Calculated properties

* Ho3 N1 Sn1 (Pm-3m, cubic): r2SCAN+rVV10 mean atomic volume 21 Å3/atom